Simulation summary

With r²SCAN, we obtain for Ba₂LuO₅ in P1 (remark: the magnetic order is undecided) a site magnetic moment (max.) of 0.24 Bohr magnetons, a μ_0M_s of 0.04 T, a magnitude of the spin polarization at the Fermi level of 68 % and a lowest energy among non-FM spin configurations, referenced to FM of 0.0 meV per magnetic atom.

Calculations on ordered Zr₀.₅Ti₁.₅C in P3̄m1 with r²SCAN (remark: the magnetic order is undecided) yield a site magnetic moment (max.) of 0.05 Bohr magnetons, a μ_0M_s of 0.06 T and a magnitude of the spin polarization at the Fermi level of 8 %.

With r²SCAN, we obtain for TaMn₃Pd₁₂ in P4/mmm (remark: the magnetic order is undecided) a site magnetic moment (max.) of 4.21 Bohr magnetons, a μ_0M_s of 0.69 T, a magnitude of the spin polarization at the Fermi level of 40 % and a lowest energy among non-FM spin configurations, referenced to FM of 3 meV per magnetic atom.

With r²SCAN, we obtain for Na₂CaLaV₄O₁₀F₂ in Pm a site magnetic moment (max.) of 0.93 Bohr magnetons, a μ_0M_s of 0.00 T, a magnitude of the spin polarization at the Fermi level of 0.00 % and a lowest energy among non-FM spin configurations, referenced to FM of -39 meV per magnetic atom.

Calculations on Pt2SnVSe6 in Pmn21 with r²SCAN+rVV10 (remark: the magnetic order is undecided) yield a site magnetic moment (max.) of 1.61 Bohr magnetons, a μ_0M_s of 0.07 T, a magnitude of the spin polarization at the Fermi level of 54 % and a lowest energy among non-FM spin configurations, referenced to FM of 0.0 meV per magnetic atom.

Calculations on Sr₂Cu₂Tc₂O₇ in P1 with r²SCAN+U yield a site magnetic moment (max.) of 1.53 Bohr magnetons, a μ_0M_s of 0.00 T and a lowest energy among non-FM spin configurations, referenced to FM of -320 meV per magnetic atom.

With r²SCAN, we obtain for SrVO₃ in P6₃/mmc a site magnetic moment (max.) of 0.79 Bohr magnetons, a μ_0M_s of 0.19 T, a magnitude of the spin polarization at the Fermi level of 98 % and a lowest energy among non-FM spin configurations, referenced to FM of 35 meV per magnetic atom.

With r²SCAN, we obtain for Sr2CoSe4 in Pbcm (remark: the magnetic order is undecided) a site magnetic moment (max.) of 2.18 Bohr magnetons, a μ_0M_s of 0.00 T and a lowest energy among non-FM spin configurations, referenced to FM of -80 meV per magnetic atom.

Calculations on Mg₂Fe₂Se₅ in P3̄m1 with r²SCAN+rVV10 yield a site magnetic moment (max.) of 3.47 Bohr magnetons, a μ_0M_s of 0.00 T and a lowest energy among non-FM spin configurations, referenced to FM of -349 meV per magnetic atom.

Calculations on Sn₃VO₅ in P2₁/c with r²SCAN+U+rVV10 yield a site magnetic moment (max.) of 1.47 Bohr magnetons, a μ_0M_s of 0.00 T and a lowest energy among non-FM spin configurations, referenced to FM of -10 meV per magnetic atom.

With r²SCAN, we obtain for Mn2Pt in Cmmm a site magnetic moment (max.) of 3.93 Bohr magnetons, a μ_0M_s of 0.00 T, a magnitude of the spin polarization at the Fermi level of 0.00 % and a lowest energy among non-FM spin configurations, referenced to FM of -179 meV per magnetic atom.

Calculations on MgNi₂GeO₅ in C2/m with r²SCAN+U yield a site magnetic moment (max.) of 1.70 Bohr magnetons, a μ_0M_s of 0.00 T and a lowest energy among non-FM spin configurations, referenced to FM of -51.7 meV per magnetic atom.